Calculations on RuIrO4 (space group Cmmm) with HSE06 hybrid DFT yield a density of states within about 0.4 eV of the Fermi level of 0.285 states/eV per atom. With SevenNet-0 (machine-learned potential), we obtain for Cu2GeS2Se (space group Imm2) a volume of 19.9 Å³/atom.